crystal & symmetry & theory & remark & mixing enthalpy with respect to R$\bar{3}$m MgZr$_3$Ru$_4$ and R$\bar{3}$m MgZr$_3$Co$_4$ [meV/atom] \\
\hline
Co$_5$Mg$_2$Ru$_3$Zr$_6$ & Pm & SOGGA & doubtful: it includes the strain energy of another functional's geometry & -2.846 \\